Relaxed structures from a DFT study of CoCp(CO)2 adsorbed on Co/Si-terminated CoSi(100) precovered with 2.6 N(CH3)2 per nm²

They can include metastable forms and reference structures, such as a clean host or a free molecule. Learned potentials proposed many of the starting structures, and made any amorphous part.

A slab (C15Co65H29N4O2Si64), relaxed in rev-vdW-DF2 with the first 64 atoms held:
179
Lattice="12.4992 0 0 0 12.4992 0 0 0 27.5" pbc="T T F"
Co 0 2.219 6
Co 6.25 2.219 6
Co 3.125 5.344 6
Co 9.374 5.344 6
Co 0 8.469 6
Co 6.25 8.469 6
Co 3.125 11.594 6
Co 9.374 11.594 6
Si 0.983 0 6.055
Si 7.232 0 6.055
Si 4.107 3.125 6.055
Si 10.357 3.125 6.055
Si 0.983 6.25 6.055
Si 7.232 6.25 6.055
Si 4.107 9.374 6.055
Si 10.357 9.374 6.055
Si 4.687 0.58 6.874
Si 10.937 0.58 6.874
Co 2.468 1.562 6.929
Co 8.718 1.562 6.929
Si 1.562 3.704 6.874
Si 7.812 3.704 6.874
Co 5.593 4.687 6.929
Co 11.842 4.687 6.929
Si 4.687 6.829 6.874
Si 10.937 6.829 6.874
Co 2.468 7.812 6.929
Co 8.718 7.812 6.929
Si 1.562 9.954 6.874
Si 7.812 9.954 6.874
Co 5.593 10.937 6.929
Co 11.842 10.937 6.929
Co 4.687 2.468 8.21
Co 10.937 2.468 8.21
Co 1.562 5.593 8.21
Co 7.812 5.593 8.21
Co 4.687 8.718 8.21
Co 10.937 8.718 8.21
Co 1.562 11.842 8.21
Co 7.812 11.842 8.21
Si 0.58 1.562 8.264
Si 6.829 1.562 8.264
Si 3.704 4.687 8.264
Si 9.954 4.687 8.264
Si 0.58 7.812 8.264
Si 6.829 7.812 8.264
Si 3.704 10.937 8.264
Si 9.954 10.937 8.264
Co 5.344 0 9.138
Co 11.594 0 9.138
Si 3.125 0.983 9.084
Si 9.374 0.983 9.084
Co 2.219 3.125 9.138
Co 8.469 3.125 9.138
Si 0 4.107 9.084
Si 6.25 4.107 9.084
Co 5.344 6.25 9.138
Co 11.594 6.25 9.138
Si 3.125 7.232 9.084
Si 9.374 7.232 9.084
Co 2.219 9.374 9.138
Co 8.469 9.374 9.138
Si 0 10.357 9.084
Si 6.25 10.357 9.084
Co 0.016 2.224 10.413
Co 6.253 2.221 10.434
Co 9.391 5.326 10.41
Co 3.14 5.353 10.435
Co 0.011 8.468 10.416
Co 6.27 8.462 10.416
Co 3.143 11.599 10.418
Co 9.389 11.599 10.415
Si 0.985 -0.001 10.477
Si 7.234 0.003 10.494
Si 4.107 3.132 10.498
Si 10.36 3.108 10.5
Si 0.982 6.244 10.485
Si 7.244 6.239 10.49
Si 4.113 9.383 10.473
Si 10.364 9.363 10.481
Si 4.685 0.554 11.335
Si 10.956 0.578 11.303
Co 2.475 1.554 11.314
Si 1.56 3.685 11.339
Si 7.818 3.685 11.326
Co 11.859 4.662 11.314
Si 4.707 6.809 11.316
Si 10.937 6.795 11.329
Co 2.441 7.819 11.342
Co 8.746 7.772 11.29
Si 1.566 9.935 11.298
Si 7.818 9.948 11.273
Co 5.602 10.92 11.327
Co 11.862 10.912 11.32
Co 8.742 1.537 11.362
Co 5.601 4.696 11.364
Co 4.71 8.693 12.547
Co 4.695 2.466 12.622
Co 10.995 2.486 12.632
Co 1.59 5.603 12.6
Co 7.888 5.62 12.614
Co 10.99 8.728 12.585
Co 1.573 11.806 12.574
Co 7.848 11.863 12.608
Si 6.787 1.503 12.747
Si 9.966 10.954 12.737
Si 0.601 1.524 12.777
Si 3.729 4.645 12.836
Si 9.963 4.618 12.761
Si 0.569 7.747 12.831
Si 6.86 7.793 12.813
Si 3.672 10.898 12.811
Co 8.515 9.325 13.344
Si 3.211 7.164 13.439
Co 11.587 12.454 13.45
Si 3.147 0.929 13.485
Co 2.225 3.028 13.511
Co 8.38 3.066 13.522
Si 6.332 4.079 13.497
Co 11.57 6.118 13.491
Si 6.431 10.249 13.483
Si 9.491 0.905 13.586
Si 0.072 4.065 13.626
Co 5.352 6.218 13.594
Si 9.464 7.219 13.569
Co 2.209 9.239 13.604
Si 0.033 10.301 13.565
Co 5.239 12.368 13.565
Co 4.633 10.065 14.741
N 8.79 1.71 15.099
N 1.109 3.562 15.114
N 10.376 6.598 15.088
N 11.948 11.184 15.102
H 6.947 0.659 15.199
H 9.216 4.837 15.32
H 1.882 5.52 15.296
C 1.841 9.02 15.278
H 10.012 10.303 15.287
H 0.172 1.709 15.417
H 11.432 8.397 15.366
H 10.6 2.711 15.515
H 7.174 6.767 15.473
C 6.162 7.162 15.521
H 1.372 11.997 15.508
C 4.77 11.546 15.665
C 5.006 6.373 15.803
C 7.678 1.133 15.867
C 1.682 4.645 15.927
H 4.987 5.288 15.91
C 9.793 5.548 15.93
C 5.873 8.532 15.938
C 10.763 10.83 15.898
C 0.717 2.463 15.997
C 11.029 7.576 15.966
C 0.46 11.702 16.044
C 9.778 2.231 16.056
H 6.663 9.229 16.214
C 4.005 7.241 16.331
H 10.302 11.748 16.297
H 7.167 1.922 16.444
H 1.612 1.997 16.443
H 2.624 4.307 16.392
O 1.478 8.825 16.372
H 10.595 5.006 16.457
H 11.858 7.096 16.511
C 4.543 8.546 16.453
H 0.047 0.073 16.573
H 8.047 0.359 16.567
O 4.803 12.317 16.554
H 10.181 1.415 16.686
H 9.296 2.964 16.722
H 0.976 4.935 16.729
H 9.117 5.993 16.686
H 3.026 6.933 16.687
H 10.306 7.975 16.703
H 11.048 10.188 16.748
H 0.068 2.832 16.814
H 0.707 10.941 16.799
H 4.099 9.331 17.065

A slab (C15Co65H29N4O2Si64, net moment 0.2 μB), relaxed in rev-vdW-DF2 with the first 64 atoms held:
179
Lattice="12.4992 0 0 0 12.4992 0 0 0 27.5" pbc="T T F"
Co 0 2.219 6
Co 6.25 2.219 6
Co 3.125 5.344 6
Co 9.374 5.344 6
Co 0 8.469 6
Co 6.25 8.469 6
Co 3.125 11.594 6
Co 9.374 11.594 6
Si 0.983 0 6.055
Si 7.232 0 6.055
Si 4.107 3.125 6.055
Si 10.357 3.125 6.055
Si 0.983 6.25 6.055
Si 7.232 6.25 6.055
Si 4.107 9.374 6.055
Si 10.357 9.374 6.055
Si 4.687 0.58 6.874
Si 10.937 0.58 6.874
Co 2.468 1.562 6.929
Co 8.718 1.562 6.929
Si 1.562 3.704 6.874
Si 7.812 3.704 6.874
Co 5.593 4.687 6.929
Co 11.842 4.687 6.929
Si 4.687 6.829 6.874
Si 10.937 6.829 6.874
Co 2.468 7.812 6.929
Co 8.718 7.812 6.929
Si 1.562 9.954 6.874
Si 7.812 9.954 6.874
Co 5.593 10.937 6.929
Co 11.842 10.937 6.929
Co 4.687 2.468 8.21
Co 10.937 2.468 8.21
Co 1.562 5.593 8.21
Co 7.812 5.593 8.21
Co 4.687 8.718 8.21
Co 10.937 8.718 8.21
Co 1.562 11.842 8.21
Co 7.812 11.842 8.21
Si 0.58 1.562 8.264
Si 6.829 1.562 8.264
Si 3.704 4.687 8.264
Si 9.954 4.687 8.264
Si 0.58 7.812 8.264
Si 6.829 7.812 8.264
Si 3.704 10.937 8.264
Si 9.954 10.937 8.264
Co 5.344 0 9.138
Co 11.594 0 9.138
Si 3.125 0.983 9.084
Si 9.374 0.983 9.084
Co 2.219 3.125 9.138
Co 8.469 3.125 9.138
Si 0 4.107 9.084
Si 6.25 4.107 9.084
Co 5.344 6.25 9.138
Co 11.594 6.25 9.138
Si 3.125 7.232 9.084
Si 9.374 7.232 9.084
Co 2.219 9.374 9.138
Co 8.469 9.374 9.138
Si 0 10.357 9.084
Si 6.25 10.357 9.084
Co 0.017 2.214 10.413
Co 6.268 2.223 10.436
Co 3.135 5.331 10.427
Co 9.385 5.344 10.407
Co 0.012 8.475 10.423
Co 6.264 8.484 10.428
Co 3.147 11.6 10.415
Co 9.384 11.588 10.417
Si 7.228 0.004 10.499
Si 4.121 3.128 10.489
Si 10.364 3.112 10.478
Si 0.977 6.247 10.477
Si 7.227 6.245 10.503
Si 4.114 9.382 10.491
Si 10.358 9.369 10.492
Si 0.985 12.487 10.48
Si 4.709 0.578 11.329
Si 10.945 0.567 11.315
Co 8.744 1.536 11.303
Co 2.485 1.552 11.308
Si 1.556 3.676 11.329
Si 7.822 3.696 11.3
Co 11.851 4.665 11.289
Si 4.692 6.808 11.313
Si 10.937 6.814 11.323
Co 2.473 7.781 11.294
Co 8.723 7.777 11.31
Si 1.569 9.935 11.289
Si 7.815 9.935 11.307
Co 11.859 10.915 11.346
Co 5.619 4.663 11.379
Co 5.59 10.944 11.399
Co 4.721 2.479 12.616
Co 11.005 2.505 12.607
Co 1.559 5.585 12.58
Co 7.874 5.619 12.619
Co 4.721 8.714 12.585
Co 10.97 8.726 12.594
Co 1.595 11.835 12.585
Co 7.842 11.852 12.596
Si 0.593 1.519 12.74
Si 9.979 4.669 12.733
Si 3.67 4.65 12.757
Si 3.714 10.912 12.805
Si 9.96 10.935 12.766
Si 6.864 1.546 12.885
Si 0.597 7.771 12.866
Si 6.837 7.795 12.854
Co 8.483 3.082 13.395
Co 2.212 9.317 13.383
Co 8.489 9.308 13.401
Si 3.153 0.935 13.454
Si 9.47 0.965 13.469
Co 2.193 3.01 13.534
Co 11.6 6.135 13.459
Co 5.255 6.223 13.519
Si 3.163 7.192 13.457
Co 11.565 12.471 13.504
Si 6.386 4.04 13.584
Si 0.038 4.066 13.586
Si 9.481 7.183 13.598
Si 0.088 10.255 13.559
Si 6.377 10.279 13.584
Co 5.326 12.456 13.633
N 0.943 3.506 15.115
N 5.745 4.941 15.073
N 10.478 6.549 15.099
N 12.066 11.174 15.094
C 5.199 0.505 15.321
H 12.456 1.638 15.314
H 3.954 3.836 15.32
H 9.496 4.677 15.351
H 1.82 5.413 15.439
H 7.554 5.996 15.367
H 11.407 8.416 15.354
H 3.148 9.91 15.439
H 10.103 10.402 15.388
H 1.537 11.917 15.39
H 5.239 8.226 15.56
Co 5.786 11.046 15.78
C 0.418 2.414 15.943
C 4.676 4.405 15.923
C 10.059 5.419 15.939
C 1.402 4.578 16.015
C 6.754 5.542 15.961
C 11.097 7.56 15.963
C 10.93 10.845 15.966
C 0.691 11.539 15.978
C 7.311 11.802 16.025
C 3.979 9.984 16.148
O 5.014 1.302 16.179
C 5.09 9.088 16.209
O 8.267 12.376 16.34
H 10.945 4.919 16.364
H 4.162 5.242 16.425
H 10.567 11.763 16.448
H 1.241 1.968 16.527
H 11.988 7.141 16.462
H 12.147 2.792 16.642
H 7.179 4.775 16.636
H 0.558 4.951 16.625
H 6.278 6.323 16.58
H 1.016 10.655 16.56
H 5.094 3.723 16.682
H 2.164 4.181 16.702
H 10.382 7.898 16.738
H 0.368 12.315 16.689
H 9.428 5.773 16.774
H 11.239 10.134 16.754
C 5.961 9.564 17.223
C 4.128 10.973 17.166
H 3.463 11.814 17.347
H 6.917 9.126 17.505
C 5.359 10.737 17.82
H 5.794 11.344 18.61

A slab (C15Co65H29N4O2Si64), relaxed in rev-vdW-DF2 with the first 64 atoms held:
179
Lattice="12.4992 0 0 0 12.4992 0 0 0 27.5" pbc="T T F"
Co 0 2.219 6
Co 6.25 2.219 6
Co 3.125 5.344 6
Co 9.374 5.344 6
Co 0 8.469 6
Co 6.25 8.469 6
Co 3.125 11.594 6
Co 9.374 11.594 6
Si 0.983 0 6.055
Si 7.232 0 6.055
Si 4.107 3.125 6.055
Si 10.357 3.125 6.055
Si 0.983 6.25 6.055
Si 7.232 6.25 6.055
Si 4.107 9.374 6.055
Si 10.357 9.374 6.055
Si 4.687 0.58 6.874
Si 10.937 0.58 6.874
Co 2.468 1.562 6.929
Co 8.718 1.562 6.929
Si 1.562 3.704 6.874
Si 7.812 3.704 6.874
Co 5.593 4.687 6.929
Co 11.842 4.687 6.929
Si 4.687 6.829 6.874
Si 10.937 6.829 6.874
Co 2.468 7.812 6.929
Co 8.718 7.812 6.929
Si 1.562 9.954 6.874
Si 7.812 9.954 6.874
Co 5.593 10.937 6.929
Co 11.842 10.937 6.929
Co 4.687 2.468 8.21
Co 10.937 2.468 8.21
Co 1.562 5.593 8.21
Co 7.812 5.593 8.21
Co 4.687 8.718 8.21
Co 10.937 8.718 8.21
Co 1.562 11.842 8.21
Co 7.812 11.842 8.21
Si 0.58 1.562 8.264
Si 6.829 1.562 8.264
Si 3.704 4.687 8.264
Si 9.954 4.687 8.264
Si 0.58 7.812 8.264
Si 6.829 7.812 8.264
Si 3.704 10.937 8.264
Si 9.954 10.937 8.264
Co 5.344 0 9.138
Co 11.594 0 9.138
Si 3.125 0.983 9.084
Si 9.374 0.983 9.084
Co 2.219 3.125 9.138
Co 8.469 3.125 9.138
Si 0 4.107 9.084
Si 6.25 4.107 9.084
Co 5.344 6.25 9.138
Co 11.594 6.25 9.138
Si 3.125 7.232 9.084
Si 9.374 7.232 9.084
Co 2.219 9.374 9.138
Co 8.469 9.374 9.138
Si 0 10.357 9.084
Si 6.25 10.357 9.084
Co 0.012 2.217 10.409
Co 6.257 2.226 10.426
Co 3.135 5.332 10.432
Co 9.383 5.346 10.408
Co 0.011 8.474 10.429
Co 6.263 8.463 10.419
Co 3.147 11.604 10.421
Co 9.394 11.599 10.428
Si 4.11 3.132 10.504
Si 10.352 3.116 10.469
Si 7.231 6.237 10.497
Si 0.982 6.254 10.482
Si 4.117 9.365 10.497
Si 10.351 9.375 10.489
Si 0.993 12.495 10.48
Si 7.238 12.49 10.485
Si 4.691 0.578 11.294
Si 10.951 0.555 11.317
Co 8.741 1.533 11.333
Si 1.57 3.69 11.306
Si 7.827 3.701 11.308
Co 11.842 4.675 11.284
Si 4.692 6.815 11.329
Si 10.926 6.809 11.327
Co 2.491 7.776 11.314
Co 8.725 7.788 11.309
Si 1.584 9.926 11.288
Si 7.823 9.926 11.336
Co 5.611 10.906 11.305
Co 11.835 10.933 11.342
Co 2.466 1.555 11.376
Co 5.618 4.67 11.371
Co 4.701 2.499 12.63
Co 10.948 2.461 12.572
Co 1.578 5.576 12.6
Co 7.863 5.622 12.627
Co 10.945 8.711 12.591
Co 4.756 8.758 12.632
Co 1.615 11.801 12.571
Co 7.867 11.853 12.586
Si 0.56 1.548 12.731
Si 6.835 1.582 12.746
Si 3.679 4.652 12.786
Si 9.954 4.661 12.754
Si 0.602 7.751 12.838
Si 6.841 7.763 12.759
Si 3.749 10.922 12.857
Si 9.976 10.891 12.885
Co 8.466 3.077 13.45
Si 0.002 4.053 13.412
Co 2.217 9.307 13.403
Si 0.101 10.226 13.416
Co 5.375 12.465 13.368
Si 3.235 0.888 13.539
Co 11.6 6.139 13.481
Co 5.269 6.213 13.532
Si 3.199 7.205 13.492
Co 8.458 9.243 13.499
Co 11.698 12.433 13.535
Si 9.44 0.914 13.556
Co 2.127 2.997 13.624
Si 6.373 4.04 13.592
Si 9.457 7.179 13.639
Si 6.35 10.361 13.576
C 0.39 0.543 15.035
N 8.874 1.798 15.101
N 5.742 4.913 15.108
N 10.519 6.66 15.113
N 7.267 9.75 15.095
H 6.936 0.94 15.298
C 1.567 3.163 15.344
H 3.922 3.852 15.332
H 6.083 8.008 15.335
H 11.261 8.635 15.333
H 9.628 4.774 15.409
H 7.585 5.895 15.442
H 8.374 11.524 15.364
Co 2.033 1.211 15.539
H 10.817 2.569 15.482
O 11.96 12.49 15.606
H 3.902 11.53 15.788
C 7.695 1.459 15.907
C 4.639 4.416 15.939
C 11.102 7.733 15.937
C 6.647 8.728 15.945
C 9.933 2.226 16.034
C 6.785 5.417 16.015
C 10.175 5.533 15.985
C 7.948 10.715 15.967
O 1.127 3.862 16.205
H 4.82 1.527 16.275
H 7.249 2.385 16.311
H 11.093 5.08 16.395
H 4.115 5.261 16.418
H 12.07 7.402 16.351
C 3.393 12.301 16.363
H 7.428 8.195 16.512
H 8.765 10.21 16.51
C 3.881 1.117 16.636
H 7.21 4.59 16.616
H 10.22 1.389 16.693
H 9.559 3.048 16.664
H 5.036 3.755 16.732
H 6.343 6.147 16.711
H 5.947 9.199 16.662
H 7.239 11.135 16.706
H 7.973 0.813 16.758
H 9.54 5.874 16.826
H 10.421 7.978 16.774
H 1.451 11.327 16.895
C 2.104 12.195 16.953
C 2.917 1.793 17.442
C 1.811 0.931 17.631
H 2.977 2.823 17.78
H 0.891 1.167 18.159

A slab (C15Co65H29N4O2Si64), relaxed in rev-vdW-DF2 with the first 64 atoms held:
179
Lattice="12.4992 0 0 0 12.4992 0 0 0 27.5" pbc="T T F"
Co 0 2.219 6
Co 6.25 2.219 6
Co 3.125 5.344 6
Co 9.374 5.344 6
Co 0 8.469 6
Co 6.25 8.469 6
Co 3.125 11.594 6
Co 9.374 11.594 6
Si 0.983 0 6.055
Si 7.232 0 6.055
Si 4.107 3.125 6.055
Si 10.357 3.125 6.055
Si 0.983 6.25 6.055
Si 7.232 6.25 6.055
Si 4.107 9.374 6.055
Si 10.357 9.374 6.055
Si 4.687 0.58 6.874
Si 10.937 0.58 6.874
Co 2.468 1.562 6.929
Co 8.718 1.562 6.929
Si 1.562 3.704 6.874
Si 7.812 3.704 6.874
Co 5.593 4.687 6.929
Co 11.842 4.687 6.929
Si 4.687 6.829 6.874
Si 10.937 6.829 6.874
Co 2.468 7.812 6.929
Co 8.718 7.812 6.929
Si 1.562 9.954 6.874
Si 7.812 9.954 6.874
Co 5.593 10.937 6.929
Co 11.842 10.937 6.929
Co 4.687 2.468 8.21
Co 10.937 2.468 8.21
Co 1.562 5.593 8.21
Co 7.812 5.593 8.21
Co 4.687 8.718 8.21
Co 10.937 8.718 8.21
Co 1.562 11.842 8.21
Co 7.812 11.842 8.21
Si 0.58 1.562 8.264
Si 6.829 1.562 8.264
Si 3.704 4.687 8.264
Si 9.954 4.687 8.264
Si 0.58 7.812 8.264
Si 6.829 7.812 8.264
Si 3.704 10.937 8.264
Si 9.954 10.937 8.264
Co 5.344 0 9.138
Co 11.594 0 9.138
Si 3.125 0.983 9.084
Si 9.374 0.983 9.084
Co 2.219 3.125 9.138
Co 8.469 3.125 9.138
Si 0 4.107 9.084
Si 6.25 4.107 9.084
Co 5.344 6.25 9.138
Co 11.594 6.25 9.138
Si 3.125 7.232 9.084
Si 9.374 7.232 9.084
Co 2.219 9.374 9.138
Co 8.469 9.374 9.138
Si 0 10.357 9.084
Si 6.25 10.357 9.084
Co 0.013 2.22 10.408
Co 6.257 2.237 10.424
Co 3.134 5.344 10.42
Co 9.386 5.34 10.42
Co 0.015 8.466 10.433
Co 6.265 8.47 10.421
Co 3.143 11.584 10.415
Co 9.384 11.589 10.419
Si 7.236 0.002 10.478
Si 4.105 3.132 10.485
Si 10.356 3.116 10.477
Si 0.979 6.254 10.492
Si 7.238 6.255 10.502
Si 4.112 9.367 10.485
Si 10.364 9.359 10.486
Si 0.983 12.487 10.498
Si 4.677 0.555 11.328
Si 10.958 0.559 11.288
Co 2.467 1.525 11.303
Co 8.728 1.534 11.339
Si 1.559 3.691 11.288
Si 7.829 3.7 11.317
Co 11.855 4.671 11.311
Si 4.687 6.82 11.322
Si 10.935 6.806 11.346
Co 2.482 7.773 11.331
Co 8.728 7.788 11.314
Si 1.572 9.934 11.301
Si 7.807 9.943 11.302
Co 5.611 10.929 11.319
Co 11.88 10.9 11.336
Co 5.593 4.712 11.362
Co 4.694 2.471 12.577
Co 10.955 2.454 12.572
Co 1.605 5.608 12.602
Co 7.871 5.636 12.633
Co 4.722 8.693 12.588
Co 10.967 8.726 12.598
Co 1.627 11.853 12.614
Co 7.847 11.879 12.604
Si 6.809 1.532 12.733
Si 9.955 10.925 12.724
Si 9.961 4.622 12.76
Si 3.724 4.667 12.815
Si 3.745 10.897 12.782
Si 0.583 1.537 12.852
Si 0.585 7.778 12.867
Si 6.851 7.802 12.879
Co 2.202 3.068 13.38
Co 2.207 9.334 13.398
Co 8.456 9.348 13.407
Co 11.571 12.442 13.433
Co 8.415 3.064 13.492
Si 0.083 4.025 13.461
Si 6.341 4.011 13.461
Co 11.583 6.104 13.513
Si 6.338 10.321 13.488
Co 5.335 12.417 13.52
Si 3.167 0.941 13.565
Si 9.488 0.895 13.557
Si 3.181 7.222 13.568
Si 9.444 7.235 13.6
Si 0.09 10.292 13.591
Co 5.405 6.133 13.661
N 4.122 0.455 15.109
N 8.902 1.725 15.095
N 10.409 6.613 15.091
N 11.92 11.241 15.081
H 7.03 0.749 15.282
H 9.28 4.835 15.341
C 5.998 6.051 15.324
H 10.026 10.297 15.314
H 4.869 2.427 15.37
H 10.8 2.616 15.434
H 2.821 4.026 15.449
H 11.468 8.419 15.374
H 3.321 11.007 15.428
H 1.294 12.151 15.368
H 1.127 6.101 15.57
Co 3.938 6.67 15.751
C 7.816 1.184 15.916
C 9.871 5.542 15.941
C 10.767 10.861 15.903
C 4.491 1.591 15.974
C 9.959 2.202 16.004
C 11.025 7.615 15.972
C 4.709 8.19 15.994
C 0.43 11.843 15.963
C 3.759 11.839 15.998
C 2.896 4.859 16.154
O 6.745 5.916 16.23
C 1.996 5.965 16.212
O 5.278 9.143 16.324
H 10.277 11.766 16.299
H 10.707 5.004 16.419
H 0.012 0.234 16.464
H 3.606 1.926 16.548
H 7.388 1.992 16.532
H 4.662 11.474 16.507
H 8.19 0.386 16.588
H 10.327 1.374 16.639
H 11.816 7.139 16.577
H 5.264 1.279 16.692
H 9.546 2.977 16.668
H 9.214 5.966 16.719
H 10.268 8.035 16.66
H 0.752 11.119 16.738
H 11.088 10.242 16.76
H 3.036 12.176 16.764
C 3.899 5.026 17.157
C 2.482 6.853 17.209
H 4.743 4.365 17.336
H 2.043 7.81 17.485
C 3.663 6.262 17.8
H 4.279 6.71 18.576

A slab (C15Co65H29N4O2Si64), relaxed in rev-vdW-DF2 with the first 64 atoms held:
179
Lattice="12.4992 0 0 0 12.4992 0 0 0 27.5" pbc="T T F"
Co 0 2.219 6
Co 6.25 2.219 6
Co 3.125 5.344 6
Co 9.374 5.344 6
Co 0 8.469 6
Co 6.25 8.469 6
Co 3.125 11.594 6
Co 9.374 11.594 6
Si 0.983 0 6.055
Si 7.232 0 6.055
Si 4.107 3.125 6.055
Si 10.357 3.125 6.055
Si 0.983 6.25 6.055
Si 7.232 6.25 6.055
Si 4.107 9.374 6.055
Si 10.357 9.374 6.055
Si 4.687 0.58 6.874
Si 10.937 0.58 6.874
Co 2.468 1.562 6.929
Co 8.718 1.562 6.929
Si 1.562 3.704 6.874
Si 7.812 3.704 6.874
Co 5.593 4.687 6.929
Co 11.842 4.687 6.929
Si 4.687 6.829 6.874
Si 10.937 6.829 6.874
Co 2.468 7.812 6.929
Co 8.718 7.812 6.929
Si 1.562 9.954 6.874
Si 7.812 9.954 6.874
Co 5.593 10.937 6.929
Co 11.842 10.937 6.929
Co 4.687 2.468 8.21
Co 10.937 2.468 8.21
Co 1.562 5.593 8.21
Co 7.812 5.593 8.21
Co 4.687 8.718 8.21
Co 10.937 8.718 8.21
Co 1.562 11.842 8.21
Co 7.812 11.842 8.21
Si 0.58 1.562 8.264
Si 6.829 1.562 8.264
Si 3.704 4.687 8.264
Si 9.954 4.687 8.264
Si 0.58 7.812 8.264
Si 6.829 7.812 8.264
Si 3.704 10.937 8.264
Si 9.954 10.937 8.264
Co 5.344 0 9.138
Co 11.594 0 9.138
Si 3.125 0.983 9.084
Si 9.374 0.983 9.084
Co 2.219 3.125 9.138
Co 8.469 3.125 9.138
Si 0 4.107 9.084
Si 6.25 4.107 9.084
Co 5.344 6.25 9.138
Co 11.594 6.25 9.138
Si 3.125 7.232 9.084
Si 9.374 7.232 9.084
Co 2.219 9.374 9.138
Co 8.469 9.374 9.138
Si 0 10.357 9.084
Si 6.25 10.357 9.084
Co 0.013 2.216 10.418
Co 6.257 2.218 10.426
Co 3.13 5.342 10.425
Co 9.388 5.339 10.42
Co 0.005 8.466 10.428
Co 6.264 8.463 10.417
Co 3.139 11.59 10.417
Co 9.382 11.591 10.425
Si 4.111 3.121 10.489
Si 10.355 3.116 10.491
Si 0.985 6.246 10.492
Si 7.231 6.238 10.492
Si 4.106 9.365 10.488
Si 10.361 9.37 10.493
Si 0.981 12.49 10.489
Si 7.236 12.495 10.487
Si 4.681 0.572 11.3
Si 10.961 0.557 11.307
Co 2.48 1.535 11.308
Co 8.742 1.529 11.348
Si 1.554 3.697 11.302
Si 7.835 3.68 11.315
Co 5.619 4.654 11.347
Co 11.853 4.659 11.309
Si 4.709 6.806 11.307
Si 10.93 6.822 11.302
Co 2.492 7.781 11.347
Co 8.73 7.783 11.307
Si 1.583 9.931 11.31
Si 7.805 9.943 11.301
Co 5.605 10.908 11.306
Co 11.867 10.903 11.346
Co 4.728 2.51 12.62
Co 10.965 2.462 12.594
Co 1.601 5.636 12.624
Co 7.84 5.583 12.598
Co 4.718 8.711 12.588
Co 10.98 8.762 12.631
Co 1.594 11.836 12.589
Co 7.85 11.877 12.614
Si 6.822 1.557 12.734
Si 3.696 4.682 12.732
Si 0.576 7.808 12.743
Si 9.949 10.928 12.742
Si 0.588 1.523 12.834
Si 9.962 4.641 12.84
Si 6.836 7.768 12.832
Si 3.714 10.896 12.831
Co 2.195 3.073 13.4
Co 11.568 6.197 13.401
Si 9.46 7.189 13.448
Co 8.443 9.319 13.403
Co 5.321 12.446 13.399
Si 3.215 0.941 13.453
Co 8.439 3.063 13.494
Si 0.087 4.065 13.454
Co 5.312 6.193 13.479
Co 2.192 9.323 13.484
Si 6.337 10.313 13.454
Co 11.57 12.441 13.473
Si 9.485 0.901 13.592
Si 6.361 4.042 13.619
Si 3.243 7.171 13.608
Si 0.119 10.3 13.621
N 8.833 1.747 15.103
N 5.68 4.926 15.105
N 2.604 8.059 15.103
N 11.98 11.204 15.115
H 6.94 0.789 15.27
H 3.81 3.923 15.279
H 0.739 7.055 15.301
H 10.119 10.197 15.328
H 10.739 2.615 15.45
H 7.561 5.84 15.438
H 4.516 8.924 15.421
H 1.399 12.058 15.417
C 7.722 1.225 15.91
C 4.571 4.402 15.914
C 1.511 7.53 15.926
C 10.874 10.713 15.943
C 9.869 2.257 16.017
C 6.682 5.518 16.009
C 3.625 8.64 15.996
C 0.506 11.795 15.997
H 9.863 5.238 16.086
H 10.866 7.708 16.338
H 0.113 0.21 16.473
H 7.277 2.042 16.505
H 4.096 5.223 16.478
H 6.253 6.395 16.523
H 1.046 8.345 16.509
H 3.218 9.538 16.49
H 10.388 11.555 16.466
H 8.079 0.437 16.599
H 9.455 3.087 16.61
H 4.941 3.646 16.633
H 1.89 6.769 16.632
H 10.2 1.465 16.716
H 11.251 10.004 16.704
H 6.995 4.781 16.774
H 3.914 7.91 16.776
H 0.791 11.077 16.791
C 9.969 5.779 17.025
O 0.437 3.334 17.159
C 10.508 7.087 17.155
C 12.409 4.277 17.582
Co 11.645 5.68 18.236
C 9.58 5.302 18.336
C 10.527 7.391 18.548
H 9.135 4.336 18.558
H 10.916 8.302 18.997
C 0.55 6.107 19.14
C 9.92 6.297 19.274
O 1.503 6.4 19.734
H 9.787 6.246 20.35
